DFT results

Zr2SSeTe2 (P3m1), +1% uniaxial strain along [11-20], other dimensions held; vdW-DF-cx; calculated band gap: 0.0 eV
Al4 Ga1 N2 P3 (I-4m2); hybrid DFT (HSE06); calculated band gap: 0.6 eV
Br5 Cd1 Cl1 Ir1 Rb1 (P1); TM; calculated band gap: 2.1 eV
Au3 Cu5 (Cmmm), at 12 gigapascals; PBEsol+D3; calculated band gap: 0.0 eV